First-principles data

compound & system & theory & remark & result \\
\hline
gaseous Bi(SH) & name: (sulfanyl)bismuth & r2SCAN-D4//ωB97X-D3(BJ) & not checked against measurements & vertical ionization energy 7.78 eV; first adiabatic ionization energy 7.81 eV; vertical first electron affinity 1.25 eV; adiabatic electron affinity EA_ad 1.36 eV; vertical photodetachment energy of the anion 1.36 eV \\
gaseous Mo(tBu)F5 & name: (tert-butyl)pentafluoromolybdenum & ωB97M-V//ωB97X-D3(BJ) & not checked against measurements & vertical ionization energy 10.28 eV; ionization energy (adiabatic, cation in loosely held pieces) 7.12 eV; vertical first electron affinity 2.95 eV; adiabatic electron affinity EA_ad 3.52 eV; vertical photodetachment energy of the anion 3.96 eV \\
gaseous AlMe3(NMe3) & name: trimethyl(trimethylamine)aluminium & B2GP-PLYP-D3(BJ)//ωB97X-D3(BJ) & not checked against measurements & vertical ionization energy 8.80 eV; first adiabatic ionization energy 7.75 eV \\
gaseous AlH3(CO) & name: carbonyltrihydridoaluminium & PBE0-D3(BJ)//ωB97X-D3(BJ) & not checked against measurements & vertical ionization energy 10.63 eV; ionization energy (adiabatic, cation in loosely held pieces) 8.83 eV; adiabatic electron affinity EA_ad 0.86 eV; vertical photodetachment energy of the anion 1.79 eV \\
gaseous CrOBr2 & name: dibromooxochromium & r2SCAN-D4//ωB97X-D3(BJ) & not checked against measurements & vertical ionization energy 9.69 eV; first adiabatic ionization energy 9.63 eV; vertical first electron affinity 2.26 eV; adiabatic electron affinity EA_ad 2.69 eV; vertical photodetachment energy of the anion 2.97 eV \\
gaseous HfCl3(NHMe) & name: trichloro(methylamido)hafnium & r2SCAN-D4//ωB97X-D3(BJ) & not checked against measurements & vertical ionization energy 9.33 eV; first adiabatic ionization energy 8.84 eV; vertical first electron affinity 0.23 eV; adiabatic electron affinity EA_ad 0.62 eV; vertical photodetachment energy of the anion 2.06 eV \\
gaseous B(SiCl3)Cl2 & name: dichloro(trichlorosilyl)borane & CCSD(T)//ωB97X-D3(BJ) & not checked against measurements & vertical ionization energy 10.83 eV; first adiabatic ionization energy 9.99 eV; vertical first electron affinity 1.01 eV; adiabatic electron affinity EA_ad 1.54 eV; vertical photodetachment energy of the anion 2.02 eV \\
gaseous Co(OMe)2 & name: dimethoxocobalt & PBE0-D3(BJ)//ωB97X-D3(BJ) & not checked against measurements & vertical ionization energy 8.51 eV; first adiabatic ionization energy 8.29 eV; vertical first electron affinity 0.82 eV; adiabatic electron affinity EA_ad 1.16 eV; vertical photodetachment energy of the anion 1.50 eV \\